Calculated properties

Within a mean-field microkinetic model on optB88-vdW//rev-vdW-DF2 (worse than guessing on published processes), thermal ALD of Ir on Ir(111) from Ir(hfac)(CO)2, then H2 (doses: 10 Pa for 2 s then 100 Pa for 10 s, with 5 s purges, hfac: hexafluoroacetylacetonate) (remark: this model missed its lab check; the model has no sink for the precursor's carbon, so any that stays limits growth; no growth of Ir, with solid C favoured; that may be false, as this functional puts deposition too far uphill) is found to have a net Ir GPC at 100 °C of 0.00 atoms/nm².